Calculated properties

LAK gives YPt₂B in No. 180 (r2SCAN structure) a ballistic conductance per area (across the (0001) plane) of 0.144 ×10¹⁵ S/m², a ballistic conductance per area (across the (10-10) plane) of 0.0984 ×10¹⁵ S/m², a ballistic conductance per area (across the (11-20) plane) of 0.0979 ×10¹⁵ S/m² and a ballistic conductance per area (across the (10-11) plane) of 0.116 ×10¹⁵ S/m².
PBEsol at r2SCAN's lattice predicts that Zn_Al-C_Al in alpha-Al₂O₃ in No. 167 (charge +2, C1 symmetry) has a mean distance from C to 3 O neighbours (for the defect's C) of 1.300 Å.
RPBE//r2SCAN+rVV10 predicts that the etch step (*Ge)2(*SiH)GeH + Cl2(g) → (*Ge)2GeHCl + *SiHCl (Cl2 breaking the Ge-Si dimer bond) on (100)-(2×1) Si₀.₅Ge₀.₅ with one H on each dimer atom (1.22 nm² cell) (remark: not checked against measurements; one random arrangement of the alloy) has an adsorption energy before reaction (negative if bound) of 0.10 eV and a reaction energy (from the separated reactants to the product) of -2.41 eV.
ωB97M-V//ωB97X-D3(BJ) predicts that the gas-phase dissociation Ga(EtCp)Me2⁺ (rearranged) → Ga(EtCp)Me + CH3⁺ (remark: not checked against measurements) has a dissociation energy at 0 K of 5.53 eV.
r2SCAN predicts that an O atom (bonded to 2 Ga and 1 Zn; to 2 Ga and 2 Zn without the defect; 2.38 Å from the defect) at interstitial H (charge +1; as a hydroxyl; nearest metals Ga at 2.5 Å, Ga at 2.5 Å, Zn at 2.5 Å, Zn at 2.5 Å and Ga at 2.6 Å) in amorphous gallium-zinc oxide (5:1 Ga:Zn) (remark: such values missed their lab check; a learned potential made the glass; includes a lasting rearrangement of the glass; the sign means little, as η is near 1) has a quadrupole coupling C_Q of ¹⁷O of -4.11 MHz and a field-gradient asymmetry η of 0.99.
ωB97X-D3(BJ) gives the gas-phase ligand exchange CuCl + Al(CH3)3 → Cu(CH3) + Al(CH3)2Cl a reaction entropy at 298 K and 1 bar of 4.3 J/(mol K) and a zero-point contribution to the reaction enthalpy of 1.4 kJ/mol.
LDA gives La/Al co-doped SrTiO₃ perovskite (6 La replacing Sr and 6 Al replacing Ti per 8 f.u.) (one quasi-random cell, stress-free, space group Ama2, pseudocubic axes a ≤ b ≤ c, single domain at 0 K and fixed strain) (remark: the same calculation in r2SCAN+rVV10 missed its lab check; omits the quantum motion that keeps real SrTiO3 non-polar) a lowest principal static permittivity of 27.1, a middle principal static permittivity of 28.5 and a highest principal static permittivity of 33.4.
r2SCAN molecular dynamics gives one impact of a neutral 15 eV Ar atom on amorphous SiO₂ surface with a free OH density of 1.4 nm⁻² (incident along the normal, aimed at a point 0.1 Å from the middle of the widest gap between the top atoms, on a line that passes 0.78 Å from O 3.4 Å below the top and 1.48 Å from Si 3.7 Å below the top, slab at 0 K) (remark: one trajectory, not a mean; a learned potential made the glass) a greatest depth of the Ar (below the host's highest atom, negative above it) of 2.78 Å, a closest approach of the projectile to any H atom of 2.23 Å, a closest approach of the projectile to any O atom of 1.91 Å and a closest approach of the projectile to any Si atom of 2.03 Å.
ωB97X-D3(BJ) gives the reactant complex of the gas-phase abstraction Pt(MeCp)(CH3)3 + Cl → Pt(cyclo[C(CH2)CHCHCHCH])(CH3)3 + HCl (doublet) an entropy at 298 K and 1 bar relative to the separated reactants of -117.4 J/(mol K), a Pt-Cl distance (additional bond between the two reactants) of 2.38 Å, a Pt-Cl Mayer bond order (additional bond between the two reactants) of 0.68, a total Hirshfeld charge on the first reactant's atoms of 0.39 e and a net spin population on the first reactant's atoms of 0.98.
HSE06 (partly with r2SCAN force constants) + T-matrix and Boltzmann transport gives a W_Sn center in cassiterite (SnO₂) (charge +2, no free-carrier scattering, 1e20 defects/cm³, averaged over directions) (remark: the same calculation in r2SCAN missed its lab check on dopants that give free carriers; the defect's scattering is probably a little low; the change in the bonds probably reaches beyond the atoms calculated) a lattice thermal conductivity at 300 K (with only the defect's force-constant change) of 35.4 W/(m K).
r2SCAN+rVV10 gives a free-standing (101) slab of polar orthorhombic (Pca21) Hf₀.₅Zr₀.₅O₂ with 8 cation layers (polar axis c, Hf and Zr in alternate planes, at -1.5% biaxial strain, with 1 × (OH⁻ added on the positive face and H⁺ added on the negative face) per 36 Å² cell) (remark: not checked against measurements) an effective coordination number in cation layer 7 (counted from the polarization's positive face) of 6.5 and an effective coordination number in cation layer 8 (counted from the polarization's positive face) of 5.1.
r2SCAN predicts that tetragonal (P42/nmc) ZrO2 with uncompensated vacancies on 1.56% of the O sites (clamped to the polar phase's (111) plane at +2% biaxial strain, in its own lowest orientation, Zr32O63 cell) (remark: not checked against measurements; the tetragonal cell is distorted, and is tetragonal only on average) has a shortest edge of the pseudocubic cell of 5.123 Å, a middle edge of the pseudocubic cell of 5.130 Å and a longest edge of the pseudocubic cell of 5.260 Å.
LDA gives wurtzite AlN with Lu on 16.7% of the cation sites ((0001) film at +1% biaxial strain, one quasi-random Al40Lu8N48 cell) (remark: the same calculation in r2SCAN+rVV10 missed its lab check) an electromechanical coupling kt² of 16.8 %.
PBEsol + Boltzmann transport with a constant mean free path gives La₃GaBr₃ in No. 221 (r2SCAN structure) (remark: not checked against measurements; without dispersion, so weakly bound layers or chains may lie too far apart) a transverse orbital magnetoresistance Δρ/ρ (averaged over three axes, with field times mean free path at 100 T nm) of 1.4 %, a transverse orbital magnetoresistance Δρ/ρ (averaged over three axes, with field times mean free path at 1000 T nm) of 41 %, a longitudinal orbital magnetoresistance Δρ/ρ (averaged over three axes, with field times mean free path at 100 T nm) of 0.40 % and a longitudinal orbital magnetoresistance Δρ/ρ (averaged over three axes, with field times mean free path at 1000 T nm) of 3.9 %.
HSE06 on r2SCAN geometries gives an O atom (bonded to 4 Ga; to 3 Ga without the defect; 2.65 Å from the defect) at interstitial H (charge -1; as a hydroxyl; nearest metals Ga at 2.4 Å, Ga at 2.4 Å, Ga at 2.8 Å, Ga at 3.2 Å and Ga at 3.4 Å) in amorphous Ga2O3 (remark: such values missed their lab check; a learned potential made the glass; metals trap two of the electrons, and in HSE06 such forms are almost never as stable as charge +1; includes a lasting rearrangement of the glass) a quadrupole coupling C_Q of ¹⁷O of 3.89 MHz.
r2SCAN with HSE06 band edges predicts that a Crᵢ center in rutile GeO₂ (remark: a lower state may be missing; less sure for a partly filled d or f shell; an unsure finite-size correction; the host's gap may be too narrow) has a transition level above valence band (+3/+2) of 2.88 eV and a transition level below conduction band (+3/+2) of 0.88 eV.
transition-state theory on PBE0-D3(BJ) gives the gas-phase reaction W(NEtMe)6 → W(NHMe)(NEtMe)5 + C2H4 (remark: not checked against measurements) a log10 of the high-pressure rate constant in s⁻¹ (200 °C) of -17.5, a log10 of the high-pressure rate constant in s⁻¹ (300 °C) of -12.2 and a log10 of the high-pressure rate constant in s⁻¹ (400 °C) of -8.4.
ωB97M-V//ωB97X-D3(BJ) gives gaseous Ru(dmae) (name: (2-dimethylaminoethoxo)ruthenium) (remark: not checked against measurements; not a one-electron transition, so may not be a spectrum's first strong band) an anion vertical detachment energy of 0.48 eV.
rev-vdW-DF2//r2SCAN+rVV10 predicts that (111)-oriented bixbyite In₂O₃ with 0.6 oxygen atoms per nm² of its clean surface exchanged for bromine at 2 Br per O (1.78 nm² cell) has a shift of the vacuum level from the unmodified surface (against the potential deep in the slab) of 0.19 eV.
rev-vdW-DF2 predicts that the reaction CH2CCHCC* → CHCCHCC* + H* on Al/Ni-terminated NiAl(110) (remark: not checked against measurements) has a reaction energy (each species adsorbed separately) of 0.68 eV.
r2SCAN predicts that an O atom (bonded to 2 Ga and 1 Zn; 3.45 Å from the defect) at interstitial H (charge +1; as a hydroxyl; nearest metals Zn at 2.5 Å, Ga at 2.5 Å, Zn at 2.5 Å, Ga at 2.7 Å and Zn at 3.0 Å) in low-density a-InGaZnO₄ (ρ = 5.53 g/cm³) (remark: not checked against measurements; a learned potential made the glass; without the cell's charged background, about 0.2 eV higher per unit of positive charge; with the core hole its sign may differ) has an initial-state O 1s binding-energy shift (relative to its element's mean in the defect-free film) of 0.23 eV and an initial-state O 1s binding-energy shift (relative to the same atom without the defect) of 0.22 eV.
LAK on r2SCAN geometries predicts that a Zn atom (neighbours O at 1.91, 1.94, 1.98 and 2.15 Å; H at 1.98 Å; nearest metal Zn at 2.82 Å; 1.98 Å from the defect) at an O vacancy holding two H (charge +1; as two H on metals; the missing O was bonded to 1 In and 3 Zn; nearest metals Zn at 2.0 Å, Zn at 2.1 Å, In at 2.2 Å, Zn at 2.8 Å and Zn at 3.3 Å) in non-crystalline In–Ga–Zn oxide with [In]:[Ga]:[Zn] = 3:1:1 (remark: a learned potential made the glass; the structure isn't a minimum in HSE06; this form is never the stable one in HSE06) has a net s spin on the atom (in its PAW sphere) of -0.011 electrons, a net p spin on the atom (in its PAW sphere) of -0.006 electrons and a net d spin on the atom (in its PAW sphere) of 0.068 electrons.
ωB97X-D3(BJ) predicts that gaseous 1,3,5-C6H3F3⁻ (doublet, anion of: 1,3,5-trifluorobenzene) (remark: the ion is at best metastable) has a lowest Hirshfeld spin population on one F atom of 0.01, a highest Hirshfeld spin population on one F atom of 0.08, a lowest Hirshfeld spin population on one C atom that bears no H of 0.04, a highest Hirshfeld spin population on one C atom that bears no H of 0.45, a lowest Hirshfeld spin population on one CH group of 0.1 and a highest Hirshfeld spin population on one CH group of 0.17.
LAK + Landauer transport gives W solute at the (11-23)[1-100] STGB in hcp Ru (substituting for Ru, 1.21 solute atoms per nm²) (remark: the same calculation in r2SCAN missed its lab check on pure metals' clean boundaries; may not be converged) a specific resistance added to the clean boundary's of -0.006 fΩ m², a specific resistance of 0.651 fΩ m², a mean electron reflection probability of 53.2 % and a Landauer conductance per area of 0.8176 ×10¹⁵ S/m².
PBEsol predicts that GaN, layered hexagonal, buckling suppressed by constraint, Dy dopant on 25% of cation sites (stress-free, one quasi-random Ga36Dy12N48 cell) (remark: not checked against measurements) has a lattice constant a of 3.484 Å and a lattice constant c of 4.763 Å.
r2SCAN+rVV10 predicts that a short-circuited Ru(0001)/wurtzite AlN(0001)/Ru(0001) capacitor (10 cation planes thick, hcp Ru strained to fit the film, abrupt single-domain model) (remark: not checked against measurements) has an out-of-plane polarization in the film's middle as a share of the bulk's of 100 %.
r2SCAN-D4//PBE0-D3(BJ) predicts that the gas-phase reaction SiHMe(OEt)2 + H2O → SiH(OH)(OEt)2 + CH4 has a reaction enthalpy at 298 K of -114.8 kJ/mol.
optB88-vdW//rev-vdW-DF2 predicts that an adlayer of C6H6 on Mo/N-terminated β-Mo2N(001) (1.62 nm² cell) (remark: not checked against measurements) has a mean adsorption energy per adsorbate (negative if bound) (0.6 per nm²) of -2.51 eV, a mean adsorption energy per adsorbate (negative if bound) (1.2 per nm²) of -2.52 eV, a mean adsorption energy per adsorbate (negative if bound) (1.9 per nm²) of -2.52 eV and a mean adsorption energy per adsorbate (negative if bound) (2.5 per nm²) of -2.14 eV.
r2SCAN+rVV10 predicts that tetragonal ZrO₂:Ga,Nb (P42/nmc, 6.25% Ga and 6.25% Nb relative to all cations) (stress-free, one quasi-random Zr28Ga2Nb2O64 cell) has an effective coordination number of Ga of 4.0, a mean bond length of Ga of 1.888 Å, an effective coordination number of Zr of 6.4, a mean bond length of Zr of 2.140 Å, an effective coordination number of Nb of 5.4 and a mean bond length of Nb of 1.988 Å.
transition-state theory on r2SCAN+rVV10 gives tricarbonyl(2,3-dimethylbutadiene)ruthenium adsorbed on Co(0001) (clean surface) (0.84 nm² cell) a Arrhenius activation energy of molecular desorption (250 °C) of 2.79 eV, a log10 of the prefactor of molecular desorption in s⁻¹ (250 °C) of 20.1, a log10 of the rate constant of molecular desorption in s⁻¹ (150 °C) of -13.2, a log10 of the rate constant of molecular desorption in s⁻¹ (250 °C) of -6.9, a log10 of the rate constant of molecular desorption in s⁻¹ (350 °C) of -2.6 and a log10 of the rate constant of molecular desorption in s⁻¹ (450 °C) of 0.5.
HSE06 gives a Fe_Hf center in monoclinic HfO₂ in No. 14 (charge +2, spin 3, about C1 symmetry, nucleus: O with 1 Fe at 1.95 Å and 3 Hf at 2.24 to 2.64 Å, 1.95 Å from the atom with the most spin) (remark: a lower, rearranged state exists) a principal ¹⁷O hyperfine value (smallest in size) of -1.62 MHz, a principal ¹⁷O hyperfine value (middle in size) of -5.65 MHz, a principal ¹⁷O hyperfine value (largest in size) of -13.2 MHz and a core-polarization part of the isotropic ¹⁷O hyperfine coupling of 3.19 MHz.
ωB97M-V//ωB97X-D3(BJ) gives the gas-phase dissociative ionization e⁻ + MoBr2(CO) → MoBr(CO) + Br⁺ + 2 e⁻ (remark: not checked against measurements) a thermochemical threshold energy at 0 K of 14.66 eV.